Simulation summary

O vacancy near the SiO₂/Si(001) interface (model 3), 0.9 Å into the Si from interface 1, total charge 0, reaction: among the atoms of Si-Si + NH3, a step that breaks N-H and forms Si-H
functional: HISS
remark: one path at one site in one model; not checked against measurements
energy change of the reaction (products minus reactants): -0.53 eV

a single Mg adatom on β-Si3N4(10-10) with 4.5 NH2 and 4.5 NH per nm², unreacted with the surface
functional: r2SCAN+rVV10
remark: this method missed its lab check
adsorption energy relative to the isolated gas-phase atom (positive = exothermic): 0.36 eV